Calculated properties

Formula & observed & Method & Result \\
\hline
tetragonal Cu$_{2}$ZnSiTe$_{4}$ (110) on top of cubic Ca$_{3}$SnO (110) & - & r²SCAN+rVV10 with HSE06 band edges & valence-band edge of the film above that of the substrate -0.74 eV; conduction-band edge of the film above that of the substrate -0.10 eV \\
Si (110)/V interface & V on Si: Schottky barrier for electrons = 0.55 eV (lightly doped n-type, diode saturation current) & r²SCAN with HSE06 band edges & Φ$_{Bn}$ 0.40 eV; Φ$_{Bp}$ 0.72 eV \\